Computed values

According to SevenNet-l3i5 (machine-learned potential), VRh in Pmma, no. 51 has a lowest optical phonon at the zone centre (negative if imaginary) of 29.05 cm⁻¹.
According to DFT (PBEsol), MgYPdCu in F4̄3m, no. 216 has a lowest optical phonon at the zone centre (negative if imaginary) of 79.78 cm⁻¹, an electron-phonon coupling constant λ of 0.670 and an electrons' mean free path at 300 K of 4.614 nm.
At the MEAM (force field) level, MoPd4 in I4/m (+3% biaxial strain in the (001) plane, other dimensions held) shows a lowest optical phonon at the zone centre (negative if imaginary) of 95.76 cm⁻¹.
At the DFT (PBEsol) level, VW₇ in P4/mmm, no. 123 shows a lowest optical phonon at the zone centre (negative if imaginary) of 130.6 cm⁻¹, a resistivity from phonons at 300 K (in the basal plane) of 4.645 μΩ cm, a resistivity from phonons at 300 K (along c) of 5.021 μΩ cm, an electron-phonon coupling constant λ of 0.206 and an electrons' mean free path at 300 K of 21.69 nm.
At the r2SCAN meta-GGA level, B2 PdIn (uniaxial [110] strain of -0.8%) shows a lowest optical phonon at the zone centre (negative if imaginary) of 136.0 cm⁻¹.
At the DFT-LDA level, VWCr₂ in Fm3̄m, no. 225 shows a lowest optical phonon at the zone centre (negative if imaginary) of 239.7 cm⁻¹.
At the DFT-LDA level, half-Heusler TiRhSb in F4̄3m, no. 216 shows a lowest optical phonon at the zone centre (negative if imaginary) of 212.2 cm⁻¹.
At the PET-OMAD-S (machine-learned potential) level, Rh₂GeSb in Pmc2₁, no. 26 shows a lowest optical phonon at the zone centre (negative if imaginary) of 78.66 cm⁻¹.
At the DFT (PBEsol) level, In₂GaAl₂As₅ in Imm2, no. 44 shows a lowest optical phonon at the zone centre (negative if imaginary) of 45.70 cm⁻¹, a mean lattice thermal conductivity at 300 K of 15.30 W/(m K) and a mean lattice thermal conductivity at 300 K with a single isotope of each element of 15.35 W/(m K).
At the PET-OMAD-S (machine-learned potential) level, Rb3TeF in Pm-3m (+1% biaxial strain in the (001) plane) shows a lowest optical phonon at the zone centre (negative if imaginary) of 41.54 cm⁻¹.
At the r2SCAN meta-GGA level, TaP (tantalum monophosphide) in I4₁md, no. 109 (-0.8% (001) biaxial strain) shows a lowest optical phonon at the zone centre (negative if imaginary) of 143.3 cm⁻¹.
At the r2SCAN meta-GGA level, InGa₂AlP₄ in C2/m, no. 12 (lattice parameters set to InGa₂AlAs₄ values) shows a lowest optical phonon at the zone centre (negative if imaginary) of -106.7 cm⁻¹.